[DFT (PBEsol)] AgNi8In3 intermetallic [R3m], 2.5 GPa: electronic DOS in a window of about ±0.4 eV centered on the Fermi energy = 1.063 states/eV per atom
[PBEsol+DMFT] ScV2 [P6/mmm], +1% biaxial strain in the (0001) plane: largest long-lived d-shell local moment in the paramagnetic state = 0.370 μB, maximum short-time (τ = 0) d-shell moment = 2.000 μB, quasiparticle mass enhancement factor m*/m_b = 1.353